Computed values

Calculations on the reaction (Cp)* → CHCHCHCHCH* on Al/Ru-terminated RuAl(110) with rev-vdW-DF2 yield a breaking C–C bond length in the transition state of 2.30 Å, an imaginary frequency of the transition state (magnitude, rigid slab) of 204 cm⁻¹, a transition-state net Bader charge of the adsorbate of -1.47 e and a zero-point energy correction to the forward activation energy of -0.13 eV.